Within PBE, ordered TiMo₀.₅W₀.₅Ge₂Si₂ [C2, monoclinic] (remark: doubtful: it includes the strain energy of another functional's geometry) is found to have an energy of mixing from TiMoGe2Si2 and TiWGe2Si2 in the C2 structure of -0.249 meV/atom.